r2SCAN+rVV10 predicts that the band of the O-H stretch of OH bonded to La and Si (one mode per cell) at the reacting site after the step La-O-H* + HfCl4 → La-O-HfCl3* + HCl (earlier: LaCp3 binds at O-H and loses Cp as CpH, then H2O replaces the grafted group's Cp with OH, releasing CpH (twice)) on α-cristobalite SiO2(101) with 4.9 single silanols per nm² (1.6 nm² cell) (remark: such values missed their lab check in r2SCAN+rVV10; the product may have lower forms) has a harmonic frequency of 3776 cm⁻¹, an anharmonicity-corrected wavenumber (Morse model) of 3587 cm⁻¹ and a harmonic vibrational frequency upon H-to-D isotopic substitution of 2751 cm⁻¹.